Calculated properties

Br5Re3S2 in I-4, #82 by DFT (PBE) → magnetic moment per atom 0.0 Bohr magnetons per atom
CrCsTe in P4/nmm, #129 by r²SCAN+rVV10 → magnetic moment per atom 0.0 Bohr magnetons per atom
CoFeH2O4 in Pm, #6 by r2SCAN meta-GGA → cell volume per atom 8 Å^3/atom
AlZn3 in R-3m, #166 by r2SCAN meta-GGA → E_f 0.0 eV/atom
AlCo4Fe2Nb in P4/mmm, #123 by r2SCAN meta-GGA → theoretical density 7.88 g/cc, cohesion energy 5.00 eV/atom, electronic density of states at the Fermi level N(EF) 0.388 per eV per atom
LaMoN3 in P4mm, #99 by r²SCAN+D4 → theoretical density 6.83 g/cc, formation energy ΔEcp relative to the most competing phases 21 meV atom⁻¹, electronic density of states at the Fermi level N(EF) 0.10 per eV per atom
Cs3F6Sc in Fm-3m, #225 by DFT (PBE) → cell volume per atom 23 Å^3/atom
Ge2MgP4Zn in I-4, #82 by r²SCANh → calculated smallest direct band-gap energy Eg,dir 2.15 eV, theoretical density 3.57 g/cc, formation energy ΔEcp relative to the most competing phases 16 meV atom⁻¹
Cr3Rb2Te4 in Ibam, #72 by r²SCAN+rVV10 → magnetic moment per atom 1.3 Bohr magnetons per atom
CaSn6U in Fm-3m, #225 by DFT (PBE) → cell volume per atom 26 Å^3/atom
Ba2MoO6Ti in P4/mmm, #123 by r2SCAN meta-GGA → E_f -3.0 eV/atom
Br4CrMn in P21212, #18 by r²SCAN+U+rVV10 → theoretical density 4.45 g/cc, formation energy ΔEcp relative to the most competing phases 40 meV atom⁻¹